First-principles data

When CoSi$_{2}$(111)/wurtzite AlN(000$\bar{1}$) coincidence interface with Si and N terminations respectively, C on a Si site (lowest-energy site, one solute atom per 1.10 nm², 9:13 surface unit cell match, twist angle 13.9°, AlN strain 0.7% and 0.7%) is calculated with r2SCAN (remark: an idealized interface, with no sites tried inside the AlN), the minimum C-N distance from the solute is 1.40 Å, the minimum C-Co distance from the solute is 1.81 Å, the Bader charge of solute C is -0.08 e and the Voronoi polyhedral volume of the C solute atom is 9.9 Å3.